Simulation summary

We ran HSE on the Oᵢ-Si_Y complex in cubic Y₂O₃ and found that its transition level above valence band (+1/-1) is 1.79 eV, its transition level below conduction band (+1/-1) is 3.87 eV, its transition level above valence band (-1/-3) is 5.27 eV and its transition level below conduction band (-1/-3) is 0.39 eV.

When PdTiTe₄ (P2/m, No. 10) is calculated with r2SCAN+rVV10, the exfoliation energy is 22.4 meV/Å², the exfoliation energy is 99 meV/atom, the layer states at Fermi level is 0.59 per eV per atom, the layer work function is 4.90 eV and the layer thickness between outermost nuclei is 3.36 Å.